Computed values

Zr2TiSiO8 in Cmmm, -3% uniaxial strain along [100], other dimensions held by PBE => hole effective mass (harmonic mean over directions) 1.962 m0, total energy per atom referenced to zero strain 14.64 meV per atom, uniaxial stress σ (positive in tension) -14.53 GPa
TaMo3 in Cmmm by LAK => cell volume per atom 16.9 Å³/atom
Sr2PbMgNb2O9 in P-3m1, at 20 GPa by PBE => lattice parameter a 5.511 Å, c-axis length 6.752 Å, mass density 6.888 g/cm3, mean nearest-neighbour (NN) spacing 2.088 Å, minimum distance from Mg to its nearest neighbors 1.952 Å, largest Mg–ligand distance in the first coordination shell 1.952 Å
cubic potassium silicofluoride in Fm-3m, +0.8% uniaxial strain along [001] by PBE+D3 => conduction-band effective mass 0.57 m0
PbO (lead monoxide), sheet, +6% uniaxial strain in its plane, at right angles to a shortest lattice vector by PBEsol => computed band gap 2.72 eV
Mo2Ru2CP3 in P3m1, +0.75% biaxial strain in the (0001) plane by PBE => computed band gap 0.00 eV
Ca2ZnO2Cl2 in I4/mmm, at 10 GPa by PBEsol => conduction-band effective mass 0.60 m0
Ge5C3 in P-43m by PET-OMat-S (machine-learned potential) => cell volume per atom 14.7 Å³/atom
WMoS2Se2 in P3m1, -1% biaxial strain in the (0001) plane by GFN1-xTB (tight binding) (remark: without LO-TO splitting) => highest phonon wavenumber at q = 0 (without LO–TO splitting) 424 cm^-1
SnTiO2Se in Pmm2 by LDA (remark: without LO-TO splitting) => highest phonon wavenumber at q = 0 (without LO–TO splitting) 751 cm^-1
Al3NPSb in Cm, +0.5% uniaxial strain along [100] by PBEsol => computed band gap 0.00 eV
Ni3GeS4O in P-6m2 by PBEsol => DOS within ~0.2 eV of EF 0.691 states/eV per atom